First-principles data

According to DFT-r2SCAN, Sn₆Ru₄Ce (I4̄2m, no. 121) has a calculated E_g (with SOC) of 0.00 eV.
According to DFT-r2SCAN, Ag2Au3Sn (Cmmm) has an average Bader charge of Ag of 0.20 e, an average Bader charge of Au of -0.37 e and an average Bader charge of Sn of 0.71 e.
At the r²SCAN+rVV10 shifted to the HSE06 gap level, NpF₅ (neptunium pentafluoride) (C2/c, no. 15) shows a n (λ = 589 nm, E at 7° to c) of 1.53, a principal refractive index at 589 nm (axis close to the bc-plane normal) of 1.66 and a refractive index along the b axis at 589 nm of 1.67.
At the DFT-r2SCAN level, KAl₃Si₃O₁₂H₂ (Cc, no. 9) shows a conduction-band effective mass of 0.50 m_e.
According to DFT-r2SCAN, Ac₂YHoO₆ (P2₁/c, no. 14) has an energy spacing of the two uppermost valence bands of 0.00 eV.
At the DFT-r2SCAN level, In₃Rh₂TiZr₂ (Amm2, no. 38) shows an average Bader charge of Zr of 1.50 e, an average Bader charge of Ti of 1.38 e, an average Bader charge of Rh of -1.60 e and an average Bader charge of In of -0.40 e.
At the DFT-HSE06 level, IrEu₂LiO₆ (P2₁/c, no. 14) shows a calculated band gap of 0.89 eV.
At the DFT-r2SCAN level, AgRhRb₂H₆ (P3̄m1, no. 164) shows an ab-plane effective electron mass of 1.1 m_e and a m_e* along c of 0.51 m_e.
At the DFT-r2SCAN level, Rb₄IO₆ (R3̄c, no. 167) shows an E_form of -1.19 eV/atom.
According to DFT-r2SCAN, GaCrNb (Amm2, no. 38) has an average Bader charge of Nb of 0.64 e, an average Bader charge of Cr of -0.02 e and an average Bader charge of Ga of -0.61 e.
According to DFT-r2SCAN, Hf4FeCu (P4/mmm) has an ω_p of 3.32 eV, a v_F,rms of 3.30 ×10⁵ m/s, an electrical resistivity times electron MFP of 16.3 ×10⁻¹⁶ Ω m², an ω_p,min of 1.98 eV, an ω_p,max of 3.81 eV and a figure of merit ρλ along the optimal transport axis of 12.5 ×10⁻¹⁶ Ω m².
According to r²SCAN+rVV10 shifted to the HSE06 gap, SmLa₂K₃S₆ (C2/m, no. 12) (remark: 4f levels left out) has a direct absorption onset at α = 1 μm⁻¹ of 3.71 eV, a calculated onset–gap separation (E_onset − E_gap) of 0.33 eV, a direct absorption onset at α = 10 μm⁻¹ of 3.83 eV, a coefficient of direct absorption for 589 nm light of 0.00 per μm and a maximum theoretical PV efficiency for a 0.5-micrometer-thick absorber (direct absorption only) of 0.5 %.